First-principles data

optB86b-vdW on r2SCAN geometries run on Os (osmium) (P63/mmc), niobium diffusion via vacancies, Os-site substitutional–vacancy pair, vacancy also on the Os site (remark: not checked against measurements) finished: migration barrier within the (001) plane = 3.06 eV, upper bound on the migration barrier for three-dimensional diffusion = 3.17 eV, E_saddle,max (solute hops) − E_min (solute–vacancy pair) = 2.04 eV, binding energy of the solute–vacancy pair (positive values mean binding) = 0.14 eV
HSE06 run on monoclinic zirconia (P21/c), niobium replacing zirconium adjacent to silicon replacing zirconium, charge -1, spin 1, about C1 symmetry, nucleus: Nb with 7 O at 2.15 to 2.30 Å, part of the defect and with the most spin (remark: transition-metal guests' couplings missed their lab check; much of the isotropic part may be the PAW potential's error; the PAW potential put a test molecule's isotropic part far off; the orbital term is left out, and may be large) finished: ⁹³Nb Fermi contact hyperfine coupling a_iso = -270 MHz
r2SCAN with HSE06 band edges run on MgZnO2 (Pmc21), interstitial Au, an ordered alloy (remark: a lower state may be missing; an unsure finite-size correction; such peaks were too low in GaN) finished: PL band maximum ħω_max for radiative capture of a CBM electron in charge state +2 = 2.53 eV
r²SCAN run on TiN (titanium nitride) (Fm-3m), sheared along [11-2] on (111), cell otherwise free to relax finished: min. phonon freq. (14% shear strain, small-supercell q-points, excl. Γ acoustic modes, imaginary if < 0) = 1.94 THz
RPBE//r2SCAN+rVV10 run on (-111)-oriented β-ZrF4 surface, reaction Zr* + 4 F* + 2 NH3(g) → Zr vacancy + ZrF4(NH3)2(g) at a top Zr atom (originally bonded to 6 F), surface area of 1.80 nm² per cell (remark: not checked against measurements) finished: ΔE_overall per atom removed = -0.62 eV
HSE06 ΔSCF on r2SCAN+rVV10 geometries run on bare AlN(10-10), Cl atom (in Cl4Ta; bonded to Ta) of reacted TaCl5 (split into Cl4Ta (on Al and N) and Cl (on Al)), coverage 1.08 per nm² (remark: not checked against measurements; other products may be lower) finished: Cl 2p3/2 core-level shift vs. the mean of the 5 Cl atoms bonded to Ta in gas-phase TaCl5 = -2.58 eV
HSE06 run on interstitial O in amorphous In-Ga-Zn oxide (In:Ga:Zn = 1:4:1), mean over 3 sites with 3 Ga around the defect's anion (remark: a learned potential made the glass; not checked against measurements; it may sooner change its charge at some sites; a lower hop is often missed) finished: lowest single-hop barrier (charge -2, the spare oxide ion moves on) = 0.67 eV
r²SCAN run on Al7BN8 (Cm), silicon interstitial, alloy with ordered site occupancies (remark: the guest may have taken a host atom's site) finished: Bader charge on Si for defect charge state q = +4 = 3.17 e
r2SCAN+rVV10 with HSE06 band edges run on cristobalite-like germanium diselenide (I-42d), bismuth replacing selenium, best-case growth conditions for incorporation, μ_Bi = -0.46 eV and μ_Se = -0.42 eV with the elemental standard states as zero (remark: not converged with the cell's size; an unsure finite-size correction; not checked against measurements) finished: defect formation energy of the +3 charge state for EF at the valence band edge = 0.30 eV
optB88-vdW//rev-vdW-DF2 run on Co(CO)3(NO)* dissociation to Co(CO)2(NO)* and CO* on Co–Si-terminated CoSi(100) with an adlayer of 20.5 Co atoms nm⁻², in-plane cell area 1.17 nm² (remark: the same calculation in rev-vdW-DF2 missed its lab check on clean surfaces' barriers; an adsorbed state may be short-lived; it may split as it lands) finished: intrinsic activation energy of the surface step, from the adsorbed reactant = 0.08 eV
optB88-vdW//rev-vdW-DF2 run on Al(CH3)Cl2 on Al/Cu-terminated η2-CuAl(001) (axis setting b < c < a) (remark: the same calculation in rev-vdW-DF2 missed its lab check) finished: adsorption energy (negative values indicate binding) = -2.12 eV, formation energy ΔEf with respect to solid aluminum and gaseous CH4, HCl and H2 = -3.91 eV
r²SCAN run on rhombohedral lanthanum aluminate, nitrogen replacing oxygen adjacent to nitrogen replacing oxygen, charge 0, C1 symmetry, local vibrational mode: the only one found about its light atoms finished: modal KE fraction (Al neighbour, 1.86 Å from defect N) = 0.29, E_kin(atom)/E_kin(mode) for the other of the two N atoms in the defect = 0.17, mode KE fraction on one nearby O = 0.17, fraction of the mode's kinetic energy on one of the two N atoms of the defect = 0.14
r²SCAN run on RuSi (ruthenium monosilicide) (Pm-3m), [100] compression with full transverse and shear relaxation finished: compressive load per unit instantaneous area at 0.8% axial shortening = 3.95 GPa, compressive load per unit instantaneous area at 2% axial shortening = 10.3 GPa, compressive load per unit instantaneous area at 4% axial shortening = 22.2 GPa, compressive load per unit instantaneous area at 6% axial shortening = 35.8 GPa, compressive load per unit instantaneous area at 8% axial shortening = 50.6 GPa, compressive load per unit instantaneous area at 10% axial shortening = 66.1 GPa
transition-state theory on r2SCAN+rVV10 run on TiO2 termination of the clean tetragonal SrTiO3(001) surface, etch step CCl4(g) → CCl3 (on 2 Ti) + Cl (on 1 Ti), where the CCl3 is held only through its Cl, with no bond from its C to the surface (CCl4 breaking its C-Cl bond), surface area of 1.21 nm² per cell (remark: not checked against measurements; a spin crossing wasn't calculated; the saddle may be that of another motion) finished: log10 r (r in s⁻¹ per free site) from the gas phase at 1 Torr, 25 °C = -3.9, log10 r (r in s⁻¹ per free site) from the gas phase at 1 Torr, 250 °C = -1.0, log10 r (r in s⁻¹ per free site) from the gas phase at 1 Torr, 600 °C = 0.8, log10 k_ads→TS (s⁻¹) at 25 °C, adsorbed state as reactant = -3.7, log10 k_ads→TS (s⁻¹) at 250 °C, adsorbed state as reactant = 3.9, log10 k_ads→TS (s⁻¹) at 600 °C, adsorbed state as reactant = 7.9
PBEsol on r2SCAN geometries run on Ru2Al3 (I4/mmm), Re on Ru's site, rich limits set by the pure elements or spontaneous vacancies, ignoring other compounds (remark: not checked against measurements) finished: solution energy of Re under Ru-rich conditions, relative to bulk Re = 1.79 eV, solution energy of Re under Al-rich conditions, relative to bulk Re = 0.12 eV
r2SCAN on r2SCAN+rVV10 geometries run on γ-polytype InSe (R3m) where P occupies 6.25% of the Se sites, dopant density 1.1 × 10²¹ cm⁻³, 3D bulk layered phase, charge-neutral ordered dopants, site bonded to 3 In, lower half of its layer along z, undoped r2SCAN+rVV10 cell, 3m dopant site, no spin-orbit (remark: the same calculation in HSE06 missed its lab check; another form is close in energy, and other methods may prefer it) finished: shift of the absorption edge to higher energy = 0.646 eV
PBEsol on HSE06 geometries run on α-quartz SiO2 (P3221), Hf on Si's site next to Hf on Si's site, charge +1, spin 1/2, about C1 symmetry, nucleus: Hf with 4 O at 1.90 to 2.08 Å, part of the defect, 2.08 Å from the atom with the most spin (remark: the isotropic part lacks core polarization) finished: ¹⁷⁷Hf isotropic hyperfine parameter a_iso = -20.5 MHz, ¹⁷⁷Hf anisotropic hyperfine parameter b (A∥ = a + 2b) = 4.24 MHz
DD-RSH-CAM run on sphalerite-type cadmium telluride, fluorine interstitial finished: nearest-neighbor F-Te distance (charge state +1) = 2.04 Å, nearest-neighbor F-Cd distance (charge state -1) = 2.46 Å
rev-vdW-DF2 run on reaction ZrCp2Cl2* + H* → ZrCp2Cl* + HCl* on Si-terminated ZrSi2(021) (axes c < a < b) (remark: this method puts whole depositions too far uphill) finished: energy change of the surface reaction, each species adsorbed on its own = 1.63 eV
HSE06 run on an As dangling bond (backed by one As, one Ga and one In) with added SH near the interface of Al2O3 on As-terminated In0.5Ga0.5As(001), 1.3 Å into the In0.5Ga0.5As from interface 2, the lower As-terminated (001) face of In0.5Ga0.5As against Al2O3 (remark: one site in one model; the passivant doesn't stay bonded at the defect; the defect moves or rebonds away from this site; its depth differs with its charge) finished: spin-only total magnetic moment of the supercell, charge state -1 = 1 μB, largest atomic Hirshfeld spin population, on As, charge state -1 = 0.65 μB
r2SCAN+rVV10 run on polar Pca2_1 Hf0.5Zr0.5O2(001) slab between two HfN(110) electrodes held at the same potential, tFE = 8 cation layers, ordered cations, B1-HfN strained to the FE lattice, abrupt monodomain model, P vs. cubic fluorite (remark: not checked against measurements; the electrode is strained by up to 5.1%) finished: Pz(mid-film structure) − Pz(cubic fluorite) at zero field = 50.5 μC/cm2, displacement field D in the middle of the film = 49.0 μC/cm2, mid-film ε⊥ (vs. bulk clamped to the film's in-plane lattice) = 0.2 %
ωB97M-V/SMD//B3LYP-D4 run on HF2⁻-induced cleavage of the Si-C bond of SiF3-CH2OH in water (cluster model of an as-deposited or plasma-treated low-k film), 3 added explicit waters, c(etchant) = 1 mol/L, along the associative path (remark: this method missed its lab check; no saddle was found, so a constrained structure stands in for it; in ωB97M-V/SMD it lies below a neighboring minimum, so is no barrier from that side) finished: relative Gibbs energy of TS1 (Si-F formation, 25 °C, separated reactants taken as zero) = 22.3 kJ mol⁻¹
HSE06-D3(BJ)//r2SCAN+rVV10 run on NH2/NH-terminated β-Si3N4(0001) (6.0 NH2/nm², 6.0 NH/nm²), etch step (*N)2(*NH)HfF + HCl(g) → (*N)2HfClF···*NH2 (HCl adding across the Hf-N back bond (to *NH); Hf in place of the reacting Si atom; the site also has a dative bond to *NH), simulation cell of 1.50 nm² finished: calculated electronic gap of the starting thin slab model, counting surface states = 4.34 eV, position of the slab's highest filled level prior to reaction, with the vacuum level set to zero = -5.14 eV, energy of the lowest unoccupied state of the initial slab, referenced to vacuum = -0.80 eV, calculated Eg (thin slab with surface states, after the step, any gaseous product desorbed) = 4.66 eV, vacuum-aligned highest occupied level of the product slab, free of gaseous products = -5.62 eV, E_LUMO of the reacted slab (E_vac = 0, any gas product removed) = -0.96 eV
PBEsol run on HfO2(-111) (monoclinic, hydroxylated, terminal OH 2.3/nm², bridging OH 2.3/nm²), band of the O-H stretch of OH bonded to Hf (one mode per cell) at the reacting site before the step O-H* + TaCl5 → O-TaCl4* + HCl, in-plane cell area of 1.3 nm² (remark: not checked against measurements) finished: IR intensity per cell with the field normal to the surface = 11 km/mol